Calculated properties

We ran BEEF-vdW on CuLiAu₆La₈ (No. 42) (remark: doubtful: it includes the strain energy of another functional's geometry) and found that its ΔE_mix vs. Pmm2 La₄Au₃Cu and Pmm2 La₄Au₃Li is -1.011 meV atom⁻¹.